GGA-PBEsol predicts that ScNbSn [#129] (using the ScNbGe cell parameters) has a theoretical electronic band gap of 0.00 eV.